vdW-DF3-opt2 predicts that Cd₂AgRb (R3m) has a magnetic moment per atom of 0.00 μB per atom.
HSE06 gives NbMg₂N₃ (P2₁/c) a calculated min. direct gap of 2.31 eV, a calculated E_gap with SO coupling of 2.31 eV, a density of 4.86 g/cc and an energy above the lowest-energy combination of other phases of 11 meV atom⁻¹.
r2SCAN predicts that Ge₂Te₃ (C2/m) has a volume of 38.9 A^3/atom.
r2SCAN predicts that NaGaSi2O6 (C2/c) has an E_form of -2.69 eV/atom.
r2SCAN gives RuSeS (P2₁3) a magnetic moment per atom of 0.00 μB per atom.
rev-vdW-DF2 predicts that MgSb2Te4 (R-3m) has a volume of 31.2 A^3/atom.
r2SCAN+U predicts that zinc hexafluorostannate (R-3) has a G of 28 GPa and an elastic modulus of 61 GPa.
r2SCAN gives calcium yttrium oxoborate (Cm) a magnetic moment per atom of 0.00 μB per atom.
r2SCAN+rVV10 gives Pr₄GeSbTe₂ (P2/m) a density of 6.58 g/cc, an energy above the lowest-energy combination of other phases of 4 meV atom⁻¹ and a density of states at the Fermi energy of 0.27 per eV per atom.
HSE06 gives Al₂Sr₃N₄ (Pnna) a calculated energy gap of 3.05 eV.
HSE06 predicts that chalcopyrite copper aluminium ditelluride has a HSE06 Fermi surface complexity factor for electrons of 3.5, a smallest principal electron effective mass (HSE06) of 0.35 m_e, a me* (HSE06, heaviest direction) of 0.49 m_e, a minimum vertical separation between the two lowest conduction bands near the CBM (HSE06) of 0.00 eV, an assured Nv*K* for electrons (HSE06) of 1.1 and an assured electron DOS mass mde calculated with the HSE06 hybrid functional of 0.33 m_e.
r2SCAN+D4 predicts that thulium oxide iodide (P4/nmm) has a BTE-calculated LTC along the a axis at 300 K using r2SCAN of 7.93 W/m-K, a r2SCAN lattice thermal conductivity κL in the b direction at 300 K from the phonon Boltzmann equation of 7.93 W/m-K, a c-axis lattice thermal conductivity at 300 K from the Boltzmann transport equation with r2SCAN of 0.53 W/m-K, a proportion of heat-carrying phonon scattering due to four-phonon interactions in an r2SCAN BTE calculation at 300 K of 11.0 %, a phonon mean-free-path at a normalised accumulated thermal conductivity of 0.5 at 300 K (Peierls–Boltzmann equation, r²SCAN) of 11.2 nm and an isotopically pure average lattice thermal conductivity at 300 K (r2SCAN, BTE) of 5.47 W/m-K.
r2SCAN gives Au₃Ag₅S₄ (P1) a G of 7 GPa and an elastic modulus of 19 GPa.
HSE06 predicts that GaY₂Se (Cmcm) has a phonon mean-free-path at a normalised accumulated thermal conductivity of 0.5 at 300 K (Peierls–Boltzmann equation, HSE06) of 29.4 nm and a relative contribution of four-phonon processes to the scattering of heat-carrying modes at 300 K, from the Boltzmann transport equation with HSE06 of 15.5 %.
r2SCAN predicts that Sr-åkermanite (distrontium magnesium disilicate) has a G of 48 GPa and an elastic modulus of 123 GPa.
r2SCAN gives YScS2 (R-3m) a bulk modulus of 102 GPa.